Task: estimate the r2SCAN meta-GGA result for hexagonal Zr₅Sn₃Ge (P6₃/mcm, hexagonal).
Answer: states at the Fermi level per eV per atom of its element (Zr 4d) 0.74, states at the Fermi level per eV per atom of its element (Sn 5s) 0.010, states at the Fermi level per eV per atom of its element (Sn 5p) 0.11, states at the Fermi level per eV per atom of its element (Ge 4s) 0.008 and states at the Fermi level per eV per atom of its element (Ge 4p) 0.23